We ran HSE on a neutral In vacancy (10-fold site) in CaIn$_7$Pd$_2$ in #139 (calculated in a cell of 30 atoms) and found that its electronic density of states near the Fermi level (within about 0.4 eV) is 0.366 states/eV per atom. We ran r²SCAN on FeHf$_2$V$_3$ in #166 and found that its electronic density of states near the Fermi level (within about 0.4 eV) is 1.000 states/eV per atom. When Se substituting for Cl in Cs2TlRhCl6 in Fm-3m (1 in 24) is calculated with HSE (remark: doubtful), the theoretical largest eigenvalue gap in the neighborhood of the Fermi level is 1.380 eV and the theoretical electronic gap between occupied and empty levels is 1.380 eV. We ran PBEsol+DMFT on Zn on the Rh site in FeMgPtRh in #216 (1-in-8 replacement) and found that its highest long-lived on-site d-electron moment in the paramagnetic (PM) phase is 2.918 μ_B and its highest instantaneous on-site magnetic moment of the d electrons is 3.040 μ_B. When the (100) surface of BaZnO2 in Pna21 (9.5 Å film) is calculated with r²SCAN, the theoretical band gap is 1.92 eV. We ran r²SCAN on the (11-20) facet of Fe$_2$MnNi in #187 (d$_{slab}$ = 6.1 Å) and found that its magnetic moment is 2.65 μB per atom. We ran r²SCAN on a neutral Pt vacancy (next to 3 In and 3 Pt) in Ba2Pt4InSn in P-3m1 (32-atom cell) and found that its average outward breathing displacement of the defect's nearest neighbours is -0.028 Å and its largest displacement of a host atom is 0.184 Å. When Nb on the Hf site (next to 4 C and 1 N) in C$_4$Hf$_8$N$_3$ in #12 (1-in-16 replacement) is calculated with GGA-PBEsol, the substitution energy E$_{sub}$ is 0.60 eV. When Ti on the Y site (5-fold site) in La$_2$O$_9$Sc$_2$Y$_2$ in #8 (1-in-4 replacement) is calculated with HSE, the theoretical largest eigenvalue gap in the neighborhood of the Fermi level is 3.593 eV, the theoretical electronic gap between occupied and empty levels is 1.197 eV, the net spin magnetization integrated over the cell is 1 μ_B and the maximum local spin moment is 0.070 μ_B. When a neutral As vacancy (8-fold site) in As$_3$GeHf$_2$ in #115 (24-site supercell, all Δμ = 0 relative to the elemental phases) is calculated with GGA-PBEsol, the defect formation enthalpy ΔH$_f$ is 1.57 eV. When a neutral W vacancy in Co$_2$Si$_3$W in #115 (calculated in a cell of 24 atoms) is calculated with HSE, the theoretical electronic gap between occupied and empty levels is 0.000 eV. We ran mBEEF on a neutral N self-interstitial in N$_2$ScY in #160 (48-site supercell, all Δμ = 0 relative to the elemental phases) (remark: doubtful: it includes the strain energy of another functional's geometry) and found that its defect formation enthalpy ΔH$_f$ is 2.96 eV. We ran GGA-PBEsol on BaO$_6$RuTe in #149 and found that its maximum local spin moment is 1.211 μ_B. When a neutral Ni vacancy (site 1 of 2) in Ni$_6$TaZn in #187 (calculated in a cell of 24 atoms) is calculated with r2SCAN+rVV10 (remark: doubtful: the average over energy may be far from the value at the Fermi level itself, and can even change the other way), the electronic density of states near the Fermi level (within about 0.4 eV) is 0.746 states/eV per atom. When a neutral Ti vacancy in AgAl$_2$Ti in #119 (36-site supercell, all Δμ = 0 relative to the elemental phases) is calculated with PET-MAD-S 1.6 (machine-learned potential), the defect formation enthalpy ΔH$_f$ is 1.42 eV. When P on the As site in As$_2$BaCu$_6$ in #123 (1-in-8 replacement) is calculated with r2SCAN+SOC, the substitution energy E$_{sub}$ is -0.17 eV.